First-principles data

When a (001)-oriented surface of Pd6Au5Al [Immm, #71] (12.4 Å thin film) is calculated with HSE06, the DOS within ~0.2 eV of EF is 0.227 states/eV per atom. We ran r2SCAN on LaHf2Ir2 [I4/mmm, #139] and found that its DOS within ~0.2 eV of EF is 0.837 states/eV per atom. We ran HSE06 on a (110)-oriented film of Sn3AsTe2 (approximately 12 Å thick, indexed in the unit cell of the ordered structure) (remark: doubtful) and found that its DOS within ~0.2 eV of EF is 0.367 states/eV per atom. We ran BEEF-vdW on LaCuGa [P-62m, #189] and found that its DOS within ~0.2 eV of EF is 0.625 states/eV per atom.